* ZnTiHfN (P6₃mc, hexagonal): r²SCAN crystallographic density D_x 8.87 g/cc, energy relative to competing phases 121 meV per atom, cohesive energy (E_coh) 5.40 eV atom⁻¹, density of states at the Fermi level 0.42 per eV per atom